r2SCAN+D3(BJ) gives Au3SF2 (space group Immm) (+0.8% uniaxial strain along [100]) a density of states within about 0.2 eV of the Fermi level of 0.220 states/eV per atom, an energy relative to the unstrained cell of 0.210 meV/atom and a uniaxial stress, positive in tension of 0.520 GPa. optB88-vdW predicts that AlMnRh2 (space group P4/mmm) has a density of states within about 0.2 eV of the Fermi level of 0.477 states/eV per atom, a mean Fermi velocity of 3.023 10⁵ m/s, a spin polarisation near the Fermi level of 71.57 % and a largest spin moment on one atom of 3.399 μB. PBEsol+SOC predicts that Sn2Si2Ge (space group R3m) has a density of states within about 0.2 eV of the Fermi level of 0.048 states/eV per atom. TPSS gives WP (space group I41md) a density of states within about 0.2 eV of the Fermi level of 0.532 states/eV per atom and a mean Fermi velocity of 4.789 10⁵ m/s. hybrid DFT (HSE06) predicts that Ag2Te2Se (space group C2/m) has a density of states within about 0.2 eV of the Fermi level of 0.358 states/eV per atom. optB86b-vdW gives Fe5Al4Si (space group P4/mmm) (+3% biaxial strain in the (110) plane) a density of states within about 0.2 eV of the Fermi level of 1.087 states/eV per atom, a spin polarisation near the Fermi level of -60.98 % and a largest spin moment on one atom of 0.777 μB. DFT (r2SCAN) predicts that RuTi3CN3 (space group R3m) (on the lattice of Ti3NbCN3) has a density of states within about 0.2 eV of the Fermi level of 0.466 states/eV per atom. hybrid DFT (HSE06) predicts that SnLa3O (space group Imm2) has a density of states within about 0.2 eV of the Fermi level of 0.683 states/eV per atom. DFT-PBEsol gives In3Al2P2Bi3 (space group R3m) a density of states within about 0.2 eV of the Fermi level of 0.137 states/eV per atom. LDA (VWN) predicts that CuAuBa2 (space group Fm-3m) (on the lattice of Ca2AuCu) has a density of states within about 0.2 eV of the Fermi level of 0.771 states/eV per atom and a mean Fermi velocity of 5.175 10⁵ m/s. r2SCAN+SOC predicts that TiRh2In (space group Fm-3m) has a density of states within about 0.2 eV of the Fermi level of 0.848 states/eV per atom and a mean Fermi velocity of 2.667 10⁵ m/s. WC predicts that Ru2HfSb2 (space group I4/mmm) has a density of states within about 0.2 eV of the Fermi level of 0.486 states/eV per atom. v2-sregTM gives Ni4Mg2AsP3 (space group Amm2) (+3.6% shear strain between [100] and [001]) a density of states within about 0.2 eV of the Fermi level of 0.436 states/eV per atom. hybrid DFT (HSE06) predicts that SnAlInLa (space group Pmmm) (remark: doubtful) has a density of states within about 0.2 eV of the Fermi level of 0.524 states/eV per atom and a mean Fermi velocity of 5.853 10⁵ m/s. WC predicts that RuAgLiH6 (space group P-6m2) (on the lattice of LiInRuH6) has a density of states within about 0.2 eV of the Fermi level of 0.311 states/eV per atom. r2SCAN+SOC gives NiZrSi2 (space group P4/nmm) a density of states within about 0.2 eV of the Fermi level of 0.593 states/eV per atom. hybrid DFT (HSE06) predicts that IrLaAs (space group I41md) (+2% biaxial strain in the (100) plane, other dimensions held) has a density of states within about 0.2 eV of the Fermi level of 0.405 states/eV per atom, an energy relative to the unstrained cell of 14.58 meV/atom and a mean in-plane stress, positive in tension of 5.215 GPa. DFT (LDA) predicts that Ni5Ta (space group F-43m) has a density of states within about 0.2 eV of the Fermi level of 0.712 states/eV per atom. DFT-PBEsol predicts that WYO4 (space group Cmmm) has a density of states within about 0.2 eV of the Fermi level of 0.426 states/eV per atom, a shear modulus (Hill average) of 71.40 GPa, a Young's modulus (Hill average) of 190.7 GPa, a Poisson's ratio (Hill average) of 0.335, a longitudinal speed of sound in a polycrystal of 6.309 km/s and a transverse speed of sound in a polycrystal of 3.141 km/s. MS-PBEl predicts that Cu3Cr (space group Fm-3m) (remark: not the ground state) has a density of states within about 0.2 eV of the Fermi level of 0.420 states/eV per atom, a mean Fermi velocity of 6.315 10⁵ m/s, a spin polarisation near the Fermi level of -6.27 % and a largest spin moment on one atom of 3.475 μB. DFT (r2SCAN) gives NiLaSb2 (space group P4/nmm) (+1% biaxial strain in the (110) plane) a density of states within about 0.2 eV of the Fermi level of 0.626 states/eV per atom, an energy relative to the unstrained cell of 1.771 meV/atom and a mean in-plane stress, positive in tension of 1.137 GPa. hybrid DFT (HSE06) predicts that TaBe (space group Cmcm) has a density of states within about 0.2 eV of the Fermi level of 0.469 states/eV per atom and a mean Fermi velocity of 5.563 10⁵ m/s. DFT (r2SCAN) predicts that CuCrTe4 (space group P2/m) (-3% biaxial strain in the (100) plane) has a density of states within about 0.2 eV of the Fermi level of 0.328 states/eV per atom, a spin polarisation near the Fermi level of -30.42 %, a largest spin moment on one atom of 3.071 μB, an energy relative to the unstrained cell of 14.22 meV/atom and a mean in-plane stress, positive in tension of -2.765 GPa. hybrid DFT (HSE06) gives Zr3Si5 (space group P-62m) a density of states within about 0.2 eV of the Fermi level of 0.455 states/eV per atom. DFT-PBEsol predicts that ordered NiGe0.5Si0.5 (space group Pmc21) has a density of states within about 0.2 eV of the Fermi level of 0.258 states/eV per atom. DFT (r2SCAN) gives BaPdLiGa (space group R3m) a density of states within about 0.2 eV of the Fermi level of 0.721 states/eV per atom and a mean Fermi velocity of 3.568 10⁵ m/s. DFT-PBEsol predicts that ScNbFe4 (space group F-43m) has a density of states within about 0.2 eV of the Fermi level of 1.012 states/eV per atom, a spin polarisation near the Fermi level of -17.10 %, a shear modulus (Hill average) of 78.81 GPa, a Young's modulus (Hill average) of 206.6 GPa, an elastic constant C11 of 261.7 GPa and an elastic constant C12 of 142.4 GPa. DFT (r2SCAN) predicts that AlZn2Ba2 (space group Immm) has a density of states within about 0.2 eV of the Fermi level of 0.626 states/eV per atom. DFT (r2SCAN) gives GaV (space group Cmcm) a density of states within about 0.2 eV of the Fermi level of 0.503 states/eV per atom and a mean Fermi velocity of 3.284 10⁵ m/s. optB88-vdW gives GaCuAu4As (space group P4/mmm) a density of states within about 0.2 eV of the Fermi level of 0.344 states/eV per atom. hybrid DFT (HSE06) predicts that V2NbSi6 (space group C222) has a density of states within about 0.2 eV of the Fermi level of 0.341 states/eV per atom. optB86b-vdW gives Bi2SrS6 (space group P-31m) (-1% uniaxial strain along [1-100]) a density of states within about 0.2 eV of the Fermi level of 0.366 states/eV per atom.